Task: estimate the r2SCAN result for Zn on the Co site at the Σ11 (113)[1-10] symmetric tilt grain boundary in fluorite CoSi2 (solute swapped for a Co atom 3.6 Å from the plane of the boundary, one per 0.94 nm² of boundary area) (remark: not checked against measurements).
Answer: segregation energy from substitutional solution in the CoSi2 bulk (negative when the solute is bound) -0.05 eV

Task: estimate the HSE06 at r2SCAN's lattice result for the As-C pair (AsSi–CSi) in diamond cubic elemental silicon (charge -1, C3v symmetry, local vibrational mode: the only one, 2-fold degenerate).
Answer: harmonic wavenumber for a supercell of 64 lattice sites with single-k-point sampling 814 1/cm

Task: estimate the r2SCAN with semicore states result for an O atom (bonded to 1 Ga and 2 Zn at 1.85 to 2.00 Å) in In-Ga-Zn oxide (amorphous, 2:1:1 metal atomic ratio) (quenched sample no. 2, free of defects) (remark: such values missed their lab check; a learned potential made the glass).
Answer: ¹⁷O C_Q 5.75 MHz

Task: estimate the r2SCAN+rVV10 on rescaled r2SCAN geometries result for the bound B–vacancy pair, with the vacancy on the Cu site, in CuAl2 (copper dialuminide) (space group I4/mcm) (remark: not checked against measurements).
Answer: log₁₀ cv for 50% B trapping at 100 °C (cv in vacancies per host atom) -10.5, log₁₀ cv for 50% B trapping at 400 °C (cv in vacancies per host atom) -6.1 and log₁₀ cv for 50% B trapping at 800 °C (cv in vacancies per host atom) -4.1

Q: What does rev-vdW-DF2 give for a 2-atom Sb cluster on monolayer h-BN (lowest form found, unreacted with the surface) (remark: the same calculation in r2SCAN+rVV10 missed its lab check)?
A: The Eb/n relative to isolated adatoms (positive = attractive) is 1.64 eV, the energy cost of splitting off one atom as an isolated adatom is 3.28 eV and the average energy per atom needed to remove all atoms of the cluster from the surface to vacuum as free atoms is 1.81 eV.

Task: estimate the r2SCAN result for interstitial H in beta-Ga2O3 (space group C2/m) (charge +1, Cs symmetry, atom: the defect's H, with 1 O as neighbours).
Answer: largest principal self-force constant with all other atoms frozen 14.0 eV/Å², intermediate principal value of the onsite force-constant tensor Φii (all other atoms clamped) 6.99 eV/Å², on-site IFC (softest axis, other atoms fixed) 6.71 eV/Å² and EZP(H) − EZP(D) in the harmonic approximation 83 meV

Task: estimate the scalar-relativistic r2SCAN result for a pair of neutral Cl and Kr atoms in vacuum (collision: head-on, energy: CM frame, electronic state: lowest found) (remark: not checked against measurements).
Answer: minimum internuclear distance at a collision energy of 1 eV 2.233 Å, minimum internuclear distance at a collision energy of 3 eV 1.985 Å, minimum internuclear distance at a collision energy of 10 eV 1.668 Å, minimum internuclear distance at a collision energy of 30 eV 1.358 Å, minimum internuclear distance at a collision energy of 100 eV 1.055 Å and minimum internuclear distance at a collision energy of 300 eV 0.779 Å

Task: estimate the PBEsol result for polar orthorhombic (Pca21) ZrO2 with Sc on 6.25% of the cation sites and compensating vacancies on 1.56% of the O sites ((111) film at -1% biaxial strain, one quasi-random Zr30Sc2O63 cell, single domain, axis 1 the long one and 3 along the polarization as counted from fluorite) (remark: not checked against measurements).
Answer: piezoelectric tensor component e33 -1.47 C m⁻², piezoelectric tensor component e31 -1.02 C m⁻², piezoelectric tensor component e32 -1.66 C m⁻², piezoelectric tensor component e15 -0.16 C m⁻² and piezoelectric tensor component e24 0.77 C m⁻²

Q: What does rev-vdW-DF2 give for the WSe2/Ga2Se3 heterobilayer with polar α-In2Se3-type Ga2Se3 (commensurate 2×2/√3×√3 heterobilayer, twist angle 30°, strain applied to the polar layer, whose dipole points away from WSe2 on its 6-fold coordinated face) (remark: not checked against measurements)?
A: The valence band offset (VBO) of WSe2 measured upward from the polar layer's valence band edge is 0.756 eV, the WSe2 VBM vs. vacuum below the polar layer is -4.359 eV, the conduction-band offset (CBO) of WSe2 with respect to the polar layer is 1.341 eV and the lowest conduction-band energy of WSe2 referred to the vacuum on the polar-layer side of the heterostructure is -2.727 eV.

Task: estimate the LC-ωPBE-D3(BJ)/SMD//B3LYP-D4 result for the aqueous cleavage of the Sn-O bond of Sn(OH)3-OZn(OH)(H2O)2 (a cluster model of an oxide of In, Ga, Zn or Sn, such as IGZO or ITO) by water (microsolvated by 3 additional waters, hydrolysis in pure water) (remark: this method missed its lab check; includes the metal's uptake of water; the metal may hold too few waters; forms with a further bridge, which can be much lower, were left out).
Answer: ΔG(separated reactants → reactant complex) at 25 °C -100.7 kJ mol⁻¹, Gibbs free energy of activation for Sn–O bond cleavage at 25 °C relative to the separated reactants -52.9 kJ mol⁻¹ and Gibbs free energy of the product complex relative to the separated reactants at 25 °C -60.8 kJ mol⁻¹

Task: estimate the r2SCAN result for LiTaO3 (lithium metatantalate) (space group R3c) (LiNbO3-type crystal, [0-111] shear loading on (01-12), cell otherwise free to relax).
Answer: length of the most stretched Ta–O bond at 17.5% shear strain 2.348 Å, length of the most stretched Ta–O bond at 19.2% shear strain 2.456 Å and length of the most stretched Ta–O bond at 21% shear strain 2.706 Å

Q: What does PBEsol give for (Mg, Hf)-codoped GaN in the rocksalt structure (25% and 25% of cation sites, respectively) (unstressed, disorder represented by a single Ga24Mg12Hf12N48 quasirandom cell) (remark: the same calculation in HSE06 missed its lab check)?
A: The computed energy gap (counting any defect levels) is 1.87 eV.

Q: What does rev-vdW-DF2//r2SCAN+rVV10 give for the reaction O-H* + Ru(acac)3 → O-Ru(acac)2* + Hacac (Ru(acac)3 = tris(acetylacetonato)ruthenium) at a full inhibitor layer of bis(dimethylamino)dimethylsilane (bound by SiMe2(NMe2)2 + H* → SiC4H12N* + C2H7N; 2.1 per nm²) on amorphous SiO2 with 4.1 OH per nm² (1.45 nm² cell) (remark: not checked against measurements; one patch of a glass that a learned potential made; the slab has a lower form)?
A: The transition-state energy relative to the separated reactants is 2.57 eV, the reaction energy to the adsorbed products, relative to the separated reactants is 1.94 eV and the reaction energy to the fully separated products, referenced to the separated reactants is 1.65 eV.

Q: What does HSE06//r2SCAN+rVV10 give for InP (110) surface, bare before adsorption, with 2.7 × 10¹⁴ H atoms/cm² adsorbed (simulation cell with a 1.47 nm² cross-section parallel to the surface) (remark: r2SCAN+rVV10 missed its lab check on level shifts)?
A: The vacuum level shift relative to the unmodified surface, referenced to the electrostatic potential deep in the slab is -0.06 eV.

Q: What does rev-vdW-DF2 give for the reaction Si2H6* + Cl* → SiH3SiH2* + HCl* on Rh(111) precovered with 4.0 Cl per nm² (1.01 nm² cell) (remark: this method missed its lab check on clean surfaces' barriers; it may split as it lands; the path may rise further; only an estimate, as no saddle converged; further bonds break past the saddle; the top lies below the separated reactants or products)?
A: The activation energy Ea (reference: reactants adsorbed separately) is -0.03 eV.

Q: What does HSE06 give for substrate-free 1L 2H-MoTe2 containing an intralayer H interstitial (remark: such values missed their lab check)?
A: The transition level ε(+1/0) measured from the VBM is 0.83 eV, the transition level ε(+1/0) measured down from the CBM is 0.74 eV, the (+1/0) charge transition level relative to the vacuum level is -4.38 eV, the transition level ε(0/−1) measured from the VBM is 1.42 eV, the transition level ε(0/−1) measured down from the CBM is 0.15 eV and the (0/-1) charge transition level relative to the vacuum level is -3.80 eV.

Task: estimate the r2SCAN result for a Si dangling bond (backed by three Si) near the interface of HfO2 on Si(001) (0.7 Å into the Si from interface 2, the lower (001) face of Si against HfO2, Fermi level at the VBM of Si, against H2 molecules) (remark: one site in one model; not checked against measurements).
Answer: defect formation energy from the H-passivated site, charge state +1 1.52 eV, defect formation energy from the H-passivated site, charge state 0 1.11 eV and defect formation energy from the H-passivated site, charge state -1 0.96 eV

Q: What does ωB97M-V/SMD//B3LYP-D4 give for the first intermediate in the aqueous cleavage of the P-O bond of PO(OH)2-OPO(OH)2 (a cluster model of phosphosilicate glass) by HF with H3O⁺ (3 further explicit waters, etchant at 1 mol/L, its parts already together, associative path; at this point: adduct)?
A: The P-O WBO (bond to leaving group) is 0.51, the central P atomic charge (IAO) is 2.26 e, the q_IAO(leaving O) is -0.96 e and the Wiberg bond index (WBI) for the new P-F bond is 0.48.

Task: estimate the rev-vdW-DF2 result for Pt in place of one Si atom 3.1 Å below the Si-terminated C54-TiSi2(111) surface (axes a < b < c) (remark: this method missed its lab check on pure metals; the clean surface is partly reconstructed).
Answer: E_sub (Pt replacing Si, solid Pt and Si as references) 0.07 eV and energy of the impurity at this site relative to the same kind of site 4.4 Å deep (negative means more stable here) -0.25 eV

Q: What does B2GP-PLYP-D3(BJ)//ωB97X-D3(BJ) give for the gas-phase dissociative electron attachment e⁻ + TeCl(SMe) → TeCl⁻ + SMe (remark: not checked against measurements)?
A: The thermochemical threshold Eth(0 K) is -0.07 eV.

Task: estimate the HISS result for N replacing O, plus added F, near the interface of an amorphous Al2O3 layer on amorphous InGaZnO4 (6.5 Å deep in a-InGaZnO4, measured from interface 1) (remark: one site in one model; shallow levels aren't counted; includes a wider rearrangement of the stack; its depth differs with its charge).
Answer: thermodynamically stable charge state with EF at the valence band maximum of amorphous InGaZnO4 4 e and stable charge q with the Fermi energy at the amorphous InGaZnO4 conduction-band edge -2 e

Q: What does transition-state theory on ωB97M-V//PBE0-D3(BJ) give for the gas-phase reaction B(iPr)3 → BH(iPr)2 + propene (remark: not checked against measurements)?
A: The common logarithm of the unimolecular rate coefficient in the high-pressure limit (s⁻¹), 200 °C is -2.0, the common logarithm of the unimolecular rate coefficient in the high-pressure limit (s⁻¹), 300 °C is 0.6 and the common logarithm of the unimolecular rate coefficient in the high-pressure limit (s⁻¹), 400 °C is 2.5.

Task: estimate the r2SCAN result for an O atom (bonded to 3 In; 2.61 Å from the defect) at an O vacancy holding two H (charge +2; as one H on metal and a hydroxyl; the missing O was bonded to 3 In; nearest metals In at 2.0 Å, In at 2.2 Å, In at 2.2 Å, Ga at 3.0 Å and Zn at 3.1 Å) in amorphous In-Ga-Zn oxide (In:Ga:Zn = 4:2:3) (remark: not checked against measurements; a learned potential made the glass; without the cell's charged background, about 0.2 eV higher per unit of positive charge; with the core hole its sign may differ).
Answer: O 1s binding energy shift without final-state effects, relative to the O average in the defect-free film -0.14 eV and initial-state oxygen 1s core-electron binding energy minus that of the same atom without the defect 0.19 eV

Task: estimate the LDA result for polar orthorhombic (Pca21) ZrO2 with Y on 6.25% of the cation sites, compensating vacancies on 1.56% of the O sites and uncompensated vacancies on 3.12% of the O sites (stress-free, one quasi-random Zr30Y2O61 cell, uniform polarization reversal with oxygen crossing the cation planes, through Pbcm) (remark: not checked against measurements).
Answer: energy barrier for polarization reversal 116.1 meV per formula unit, ΔE between final and initial polarization states, E_final − E_initial, with dopants kept on their original sites 19.0 meV per formula unit and Psp (half the switching charge along c) 66.9 μC/cm²

Task: estimate the RPBE ΔSCF on r2SCAN+rVV10 geometries result for a surface Co atom (bonded to 9 Co, and to W of the adsorbate; 0.1 Å above the adsorbate-free surface's top heavy atom) beside reacted W(CO)6 (split into C5O5W (on Co) and CO (on Co)) on clean Co(0001) (coverage 1.19 × 10¹⁴ cm⁻²) (remark: its lab check passed, but had no case like this; other products may be lower; about the mean of a spin-split line).
Answer: ΔBE(Co 2p3/2) vs. the substrate peak -0.17 eV

Task: estimate the r2SCAN+rVV10 result for a single adatom of W on Cu(100) with one quarter of its top-layer sites taken by Al (remark: functionals disagree on its spin; the added element's arrangement is assumed).
Answer: dTS(ad–Cu), shortest, lowest-barrier hop 2.41 Å, hTS of the easiest hop (zero at the clean surface's outermost atom) 1.92 Å, Bader charge at the saddle point of the lowest-barrier hop -0.25 e and abs(μ_spin) on the adatom (Hirshfeld, easiest-hop saddle) 3.87 Bohr magnetons

Task: estimate the HSE06 on r2SCAN geometries result for an O atom (bonded to 1 In and 3 Zn at 1.96 to 2.23 Å) in In-Ga-Zn oxide (amorphous, 1:3:6 metal atomic ratio) (quenched sample no. 2, free of defects) (remark: such values missed their lab check; a learned potential made the glass).
Answer: ¹⁷O C_Q -2.81 MHz

Task: estimate the r2SCAN result for the P-vacancy pair (PC–VC) in 4H-carborundum (space group P6_3mc) (polytype 4H, defect charge -1, C position with 4-fold Si coordination at 1.88-1.90 Å) (remark: such values missed their lab check; the frozen core may make Si's shifts 10 to 20% too large).
Answer: initial-state Si 2p BE shift vs. pristine bulk (one atom, 2.1 Å from defect center) -0.41 eV, initial-state ΔEB(Si 2p), defective minus perfect crystal, for a single atom 2.2 Å from the defect centre (lower signed value of 2 site types there) -0.43 eV, initial-state ΔEB(Si 2p) w.r.t. perfect crystal (one atom at r = 2.2 Å from defect center, higher-valued of 2 site types at this r) -0.21 eV, initial-state Si 2p BE shift vs. pristine bulk (one atom, 2.3 Å from defect center) -0.82 eV, initial-state Si 2p core-level binding-energy shift relative to the perfect crystal, averaged over 2 atoms 3.4 Å from the defect center -0.93 eV and initial-state ΔEB(Si 2p), defective minus perfect crystal, for a single atom 4.6 Å from the defect centre (lower signed value of 2 site types there) -0.92 eV

Task: estimate the r2SCAN-D4//ωB97X-D3(BJ) result for the gas-phase protolysis Rh(acac)3 + HI → Rh(acac)2I + Hacac (Hacac: acetylacetone (enol), acac: acetylacetonate) (remark: the same calculation in ωB97M-V missed its lab check on activation energies).
Answer: H(TS) − H(separated reactants) at 298 K on the singlet (S = 0) surface 70.3 kJ mol⁻¹

Task: estimate the transition-state theory on optB88-vdW//r2SCAN+rVV10 result for the reaction Mo(NMe2)4 → Mo(NMe2)3* + NMe2* (with further changes of bonds; Mo(NMe2)4 = tetrakis(dimethylamido)molybdenum) on Cu2O(100) model of the Cu native oxide, with 5.6 bridging OH sites per nm² (1.43 nm² periodic slab, gas held at 10 Pa) (remark: r2SCAN+rVV10 missed its lab check on sticking probabilities; a lower path may exist; its electronic state is in doubt; other bonds change too; the product can fall back, so it assumes a further step that takes 1 s; with estimated vibrations).
Answer: log10(r_net / s⁻¹) per site at 150 °C, competing reactions neglected -0.1, log10(r_net / s⁻¹) per site at 250 °C, competing reactions neglected -1.3, log10(r_net / s⁻¹) per site at 350 °C, competing reactions neglected -3.6 and log10(r_net / s⁻¹) per site at 450 °C, competing reactions neglected -5.4

Q: What does binary-encounter-Bethe (BEB) theory on Hartree-Fock orbitals with an ωB97M-V threshold give for gaseous MgH2 (name: magnesium dihydride) (remark: not checked against measurements)?
A: The σ_max (total electron-impact ionization) is 4.40 Å² and the electron energy at the peak of the ionisation cross section is 46 eV.

Q: What does ωB97M-V//r2SCAN+rVV10 give for the reaction O-H* + Hf(NMe2)4 → O-Hf(NMe2)3* + HNMe2 (Hf(NMe2)4 = tetrakis(dimethylamido)hafnium) at a full inhibitor layer of methanesulfonic acid (bound by MeSO3H + OH* → CH3SO3* + H2O; 4.2 per nm²) on a-HfO2 with a surface OH coverage of 6.7 per nm² (cell footprint 1.19 nm²) (remark: not checked against measurements; a surface atom is drawn up, over an unknown barrier; from a constrained structure, not a true saddle; one patch of a glass that a learned potential made; the top may be a constrained point on the way into the layer)?
A: The transition-state energy relative to the separated reactants is 0.35 eV and the ΔE‡ shift of the TS level by the inhibitor (inhibited − uninhibited, best site on each) is 2.48 eV.